First-principles data

crystal; space group; theory; result
Li₃MnPu₂Se₆; C2/m; DFT (r2SCAN); "absolute local spin moment on Mn including SOC 4.42 μB; absolute local spin moment on Pu including SOC 4.36 μB; net spin moment with SOC 13.71 μB per formula unit"
SrAg₆Si₂; P4/mmm; DFT (r2SCAN); "V_zz at the Sr nucleus 0.59 ×10²¹ V/m²; η_Q(Sr) 0.00; modulus of the strontium nuclear quadrupole coupling e²Qq/h 4.37 MHz; highest zero-field quadrupole resonance frequency of the Sr nuclei 0.728 MHz; V_zz at the Si nucleus 1.76 ×10²¹ V/m²; η_Q(Si) 0.00"
Ca2NiZn; Amm2; DFT (r2SCAN); DOS at the Fermi level 0.56 per eV per atom
C₈H₁₄N₂O₇S₂; P2/c; r²SCAN+rVV10; electron mass parallel to the b-axis 4.7 mₑ
Sc₂PdSe; Cmcm; DFT (r2SCAN); volume 19.7 Å³ per atom
Nb₂Ni₂Sn; P4₂/mnm; DFT (r2SCAN); magnetic moment per atom 0.08 μB/atom
Sr₃As₂O; Pbam; r²SCAN+rVV10; "4s-projected electron count per As site in the occupied bands 1.7; barycentre of the filled part of the As 4s band referenced to the valence band edge E_v -10.16 eV; 4p-projected electron count per As site in the occupied bands 4.5; barycentre of the filled part of the As 4p band referenced to the valence band edge E_v -2.06 eV; 2p-projected electron count per O site in the occupied bands 5.4; barycentre of the filled part of the O 2p band referenced to the valence band edge E_v -2.60 eV"
Rb2YBiS4; P2/m; r²SCAN+rVV10; "V_zz at the Y nucleus 2.33 ×10²¹ V/m²; η_Q(Y) 0.08; V_zz at the Bi nucleus 3.37 ×10²¹ V/m²; η_Q(Bi) 0.17; modulus of the bismuth nuclear quadrupole coupling e²Qq/h 34.4 MHz; highest zero-field quadrupole resonance frequency of the Bi nuclei 5.71 MHz"
Sr₂VF₇; P2₁/c; r²SCAN+U; "average Bader volume of Sr 15.7 Å³; average Bader volume of V 8.0 Å³; average Bader volume of F 13.3 Å³"
Pd4PtCu7; P-3m1; DFT (r2SCAN); "lightness (L*) 85; a* coordinate in CIELAB color space 1; CIE 1976 b* coordinate 6; C* value in CIELAB color space 6"
MgFeCoP2; I-4m2; DFT (r2SCAN); "reflectivity at 450 nm 34 %; reflectivity at 550 nm 44 %; reflectivity at 633 nm 58 %; reflectivity at 650 nm 59 %"
Na₂CoMn₂S₆; C2/m; DFT (r2SCAN); "nearest-neighbour bond length d(Co–S) 2.29 Å; nearest-neighbour bond length d(Mn–S) 2.37 Å; nearest-neighbour bond length d(Na–S) 2.84 Å"
Ba₂Pt₃ZnSn₄; P-4m2; DFT (r2SCAN); "width of the photon-energy range with hyperbolic dispersion 0.00 eV; absorptive part ε_2 of the interband dielectric function averaged from 800 to 2500 nm 27"
SrMg2FeH8; P-3m1; DFT (r2SCAN); bulk modulus B_0 57 GPa
half-Heusler ScPdSb; F-43m; DFT (r2SCAN); "m_e* (DOS) 2.6 mₑ; 300 K effective density of conduction-band states N_C 1.1e+20 per cm³; spacing of the two lowest CBs 0.94 eV; hole effective mass m_h* 0.34 mₑ; hole DOS mass m_dh 1.1 mₑ; effective valence band density of states (300 K) 2.8e+19 per cm³"
Bi10Mo3O24; C2; DFT (r2SCAN); "effective electron mass in the c direction 2.7 mₑ; electron mass parallel to the b-axis 4.2 mₑ; m_e* (⊥ bc) 6.4 mₑ"
CaHf(SO₄)₃; R3c; DFT (r2SCAN); formation energy from the elements -2.18 eV atom⁻¹
SrPdIn; P-62m; DFT (r2SCAN); volume 24.9 Å³ per atom
Sc2IrAg; Fm-3m; DFT (r2SCAN); formation energy from the elements -0.70 eV atom⁻¹
AgPH₂Se₂; C2/m; hybrid DFT (HSE06); calculated band-gap energy 2.13 eV
C₄H₈BF₄N₅; P-1; r²SCAN+rVV10; conduction-band effective mass 13.00 mₑ
CuSn(BO₃)₂; P-1; DFT (r2SCAN); "m_e* (DOS) 18 mₑ; 300 K effective density of conduction-band states N_C 2e+21 per cm³; CB1–CB2 separation within the CBM spin channel 0.00 eV; hole effective mass m_h* 17 mₑ; hole DOS mass m_dh 18 mₑ; effective valence band density of states (300 K) 1.9e+21 per cm³"
La₃FeWO₆S₃; P6₃/m; DFT (r2SCAN); "nearest-neighbour bond length d(W–O) 1.93 Å; nearest-neighbour bond length d(Fe–S) 2.42 Å; nearest-neighbour bond length d(La–O) 2.44 Å"
Fe₃O₂F₄; C2/m; r²SCAN+U shifted to the HSE06 gap; "long-wavelength index of refraction 1.97; high-frequency relative permittivity 3.88; refractive index at 589 nm 2.00; optical birefringence (λ → ∞) 0.389; birefringence value (Δn) at λ = 589 nm 0.363; E_onset (direct absorption, α = 1/μm) 1.39 eV"